Computed values

Al2NAs in P-4m2 by SevenNet-0 (machine-learned potential) → atomic volume 15.8 Å³/atom